| compound | symmetry | case | method | result |
|---|---|---|---|---|
| Pb4ZnS5 | I-4m2 | - | r2SCAN+rVV10 | reciprocal of the direction-averaged inverse hole effective mass 0.655 m_e |
| Cu2GeTe3 | Imm2 | - | mBEEF | N(E) within ~0.2 eV of EF 0.155 states/eV per atom |
| V5Cr | Cmmm | - | MACE-MPA-0 (machine-learned potential) | atomic volume 13 Å^3/atom |
| NaRb2TlF6 | R-3 | -0.75% biaxial strain in the (0001) plane | HSE | calculated Eg 5.7 eV |